Calculated properties

| crystal | case | method | remark | result |
|---|---|---|---|---|
| a-SiO₂ (4.1 OH/nm²) | reaction O-H* + Mo(NtBu)2(NMe2)2 → O-Mo(NtBu)2(NMe2)* + HNMe2 (Mo(NtBu)2(NMe2)2 = bis(tert-butylimido)bis(dimethylamido)molybdenum) at a full inhibitor layer of bis(dimethylamino)dimethylsilane (bound by SiMe2(NMe2)2 + H* → SiC4H12N* + C2H7N; 2.1 per nm²), 10 Pa gas pressure, 1.45 nm² cell | transition-state theory on HSE06-D3(BJ)//r2SCAN+rVV10 | not checked against measurements; from a constrained structure, not a true saddle; one patch of a glass that a learned potential made; the slab has a lower form; with estimated vibrations | lg(r_net / s⁻¹) per site, competing pathways excluded, T = 150 °C -10.7; lg(r_net / s⁻¹) per site, competing pathways excluded, T = 250 °C -10.2; lg(r_net / s⁻¹) per site, competing pathways excluded, T = 350 °C -9.8 |
| a-InGaZnO₄ model prepared by cooling at 270 K/ps | O atom (bonded to 2 In and 1 Zn; 3.43 Å from the defect) at interstitial H (charge -1; as H on metal; nearest metals Zn at 1.7 Å, Zn at 1.7 Å, Zn at 2.4 Å, Zn at 2.5 Å and Zn at 3.0 Å) | r2SCAN | such values missed their lab check; a learned potential made the glass; usually not the lowest form at this charge | ¹⁷O quadrupolar coupling constant C_Q 5.55 MHz; η (EFG) 0.30 |